Computed values

formula, space group, theory, result
TlBa2VO6, Fm-3m, r2SCAN, electron density-of-states effective mass 0.68 m0; smallest principal value of the conduction-band effective mass tensor 0.33 m0; heaviest principal electron mass 0.33 m0; CB to CB+1 separation ΔE at the CBM k-point 0.41 eV; DOS effective mass m_d* for holes 12.57 m0; minimum eigenvalue of the hole effective-mass tensor 1.15 m0
rhombohedral K2Sn2O3, -, r²SCAN+rVV10, electron density-of-states effective mass 0.83 m0; smallest principal value of the conduction-band effective mass tensor 0.41 m0; heaviest principal electron mass 0.61 m0; CB to CB+1 separation ΔE at the CBM k-point 0.00 eV; DOS effective mass m_d* for holes 0.23 m0; minimum eigenvalue of the hole effective-mass tensor 0.19 m0
NaSrP, P-62m, r2SCAN, electron density-of-states effective mass 0.416 m0; smallest principal value of the conduction-band effective mass tensor 0.163 m0; heaviest principal electron mass 0.801 m0; CB to CB+1 separation ΔE at the CBM k-point 0.20 eV; DOS effective mass m_d* for holes 0.765 m0; minimum eigenvalue of the hole effective-mass tensor 0.23 m0
TlSn2Se2Cl, Pmn21, r2SCAN, electron density-of-states effective mass 0.46 m0; smallest principal value of the conduction-band effective mass tensor 0.15 m0; heaviest principal electron mass 1.60 m0; CB to CB+1 separation ΔE at the CBM k-point 0.31 eV; DOS effective mass m_d* for holes 0.78 m0; minimum eigenvalue of the hole effective-mass tensor 0.14 m0
RbLi3O2, C2/m, r2SCAN, electron density-of-states effective mass 0.61 m0; smallest principal value of the conduction-band effective mass tensor 0.55 m0; heaviest principal electron mass 0.68 m0; CB to CB+1 separation ΔE at the CBM k-point 1.73 eV; DOS effective mass m_d* for holes 4.96 m0; minimum eigenvalue of the hole effective-mass tensor 2.61 m0
CaAlSnH, P3m1, r²SCAN+rVV10, electron density-of-states effective mass 1.73 m0; smallest principal value of the conduction-band effective mass tensor 0.21 m0; heaviest principal electron mass 1.31 m0; CB to CB+1 separation ΔE at the CBM k-point 1.49 eV; DOS effective mass m_d* for holes 0.43 m0; minimum eigenvalue of the hole effective-mass tensor 0.17 m0
Tl2WO4 (thallium tungstate), P-3m1, r²SCAN+rVV10, electron density-of-states effective mass 3.90 m0; smallest principal value of the conduction-band effective mass tensor 0.99 m0; heaviest principal electron mass 1.63 m0; CB to CB+1 separation ΔE at the CBM k-point 0.47 eV; DOS effective mass m_d* for holes 6.17 m0; minimum eigenvalue of the hole effective-mass tensor 1.38 m0
LiAuC2, P-6m2, r²SCAN+D4, electron density-of-states effective mass 0.57 m0; smallest splitting between the lowest and next conduction bands near the conduction band minimum 3.21 eV; smallest principal value of the conduction-band effective mass tensor 0.16 m0; heaviest principal electron mass 0.29 m0; CB to CB+1 separation ΔE at the CBM k-point 3.53 eV; DOS effective mass m_d* for holes 3.26 m0
Zn7Se5Br4, I-4m2, r²SCAN+rVV10, electron density-of-states effective mass 0.21 m0; smallest principal value of the conduction-band effective mass tensor 0.18 m0; heaviest principal electron mass 0.35 m0; CB to CB+1 separation ΔE at the CBM k-point 0.90 eV; DOS effective mass m_d* for holes 2.32 m0; minimum eigenvalue of the hole effective-mass tensor 0.58 m0
In3AsSe3, R3m, r²SCAN+rVV10, electron density-of-states effective mass 0.16 m0; smallest principal value of the conduction-band effective mass tensor 0.12 m0; heaviest principal electron mass 0.20 m0; CB to CB+1 separation ΔE at the CBM k-point 1.11 eV; DOS effective mass m_d* for holes 1.62 m0; minimum eigenvalue of the hole effective-mass tensor 0.21 m0
SiSe2 (silicon diselenide), Pna21, r²SCAN+rVV10, electron density-of-states effective mass 2.89 m0; smallest principal value of the conduction-band effective mass tensor 0.39 m0; heaviest principal electron mass 4.53 m0; CB to CB+1 separation ΔE at the CBM k-point 0.53 eV; DOS effective mass m_d* for holes 1.90 m0; minimum eigenvalue of the hole effective-mass tensor 0.57 m0
K2Zr(BO3)2, R-3m, r2SCAN, electron density-of-states effective mass 1.17 m0; smallest principal value of the conduction-band effective mass tensor 0.99 m0; heaviest principal electron mass 1.85 m0; CB to CB+1 separation ΔE at the CBM k-point 0.78 eV; DOS effective mass m_d* for holes 2.84 m0; minimum eigenvalue of the hole effective-mass tensor 1.24 m0
InGa2AlSb4, Pmn21, r²SCAN+rVV10, electron density-of-states effective mass 0.23 m0; smallest principal value of the conduction-band effective mass tensor 0.10 m0; heaviest principal electron mass 1.04 m0; CB to CB+1 separation ΔE at the CBM k-point 0.08 eV; DOS effective mass m_d* for holes 0.49 m0; minimum eigenvalue of the hole effective-mass tensor 0.13 m0
double perovskite Cs2AgAsCl6, -, r²SCAN+rVV10, electron density-of-states effective mass 0.89 m0; smallest principal value of the conduction-band effective mass tensor 0.36 m0; heaviest principal electron mass 0.36 m0; CB to CB+1 separation ΔE at the CBM k-point 2.28 eV; DOS effective mass m_d* for holes 1.12 m0; minimum eigenvalue of the hole effective-mass tensor 0.42 m0
MgMnSeS, Pmm2, r2SCAN, electron density-of-states effective mass 0.81 m0; smallest principal value of the conduction-band effective mass tensor 0.48 m0; heaviest principal electron mass 1.19 m0; CB to CB+1 separation ΔE at the CBM k-point 0.41 eV; DOS effective mass m_d* for holes 2.33 m0; minimum eigenvalue of the hole effective-mass tensor 0.64 m0
KCu3Se2, C2/m, r²SCAN+rVV10, electron density-of-states effective mass 0.20 m0; smallest principal value of the conduction-band effective mass tensor 0.17 m0; heaviest principal electron mass 0.28 m0; CB to CB+1 separation ΔE at the CBM k-point 0.91 eV; DOS effective mass m_d* for holes 2.51 m0; minimum eigenvalue of the hole effective-mass tensor 0.24 m0